Computed values

CoPtAl2 (space group P1, #1)
functional: HISS
magnetic moment: 0.33 μB per atom

Co4PtPd2Ni3 (space group P4mm, #99), under 20 GPa pressure
functional: AM05
magnetic moment: 0.96 μB per atom